First-principles data

P on In's site in zinc-blende InP [F-43m] (charge +1, spin 1/2, about C3v symmetry, nucleus: In with 4 P at 2.56 to 2.57 Å, 10.51 Å from the atom with the most spin, mean of 3 alike) was studied in PBEsol on HSE06 geometries (remark: its structure isn't quite that of the measured centre; the isotropic part lacks core polarization), where its isotropic part of the ¹¹⁵In hyperfine interaction equals 36.1 MHz and its b(¹¹⁵In) (A∥ = a + 2b) equals 1.12 MHz. N on O's site next to Zn on In's site in bixbyite In2O3 [Ia-3] (charge +3, spin 1/2, on the In site with 6 O at a mean 2.19 Å, about C1 symmetry, nucleus: In with 6 O at 2.11 to 2.36 Å, 3.43 Å from the atom with the most spin) was studied in HSE06 hybrid DFT (remark: the isotropic part lacks core polarization), where its isotropic part of the ¹¹⁵In hyperfine interaction equals 33.7 MHz and its b(¹¹⁵In) (A∥ = a + 2b) equals 3.88 MHz.